Simulation summary

Q: What does r²SCAN+rVV10 give for bis(ethylcyclopentadienyl)ruthenium adsorbed on a full inhibitor layer of 1,2-ethanedithiol (bound by ethanedithiol → C2H5S2* + ½ H2; 6.1 per nm²) on bare Cu(111) (1.48 nm² cell)?
A: The closest approach of the molecule's C to any inhibitor H atom is 2.44 Å, the height of the precursor Ru atom above the topmost heavy atom of the undisturbed layer is 3.6 Å and the net charge of the adsorbed molecule by Bader charge analysis is 0.00 e.

Task: estimate the r²SCAN+rVV10 result for tricarbonyl(trimethylenemethane)ruthenium adsorbed on a full inhibitor layer of butanethiol (bound by BuSH + NH2* → C4H9S* + NH3; 3.4 per nm²) on Si(100)-(2×1), with one NH2 and one H on each dimer, and every NH2 on the same side of the row (1.18 nm² cell).
Answer: closest approach of the molecule's C to any inhibitor H atom 2.74 Å and height of the precursor Ru atom above the topmost heavy atom of the undisturbed layer 2.7 Å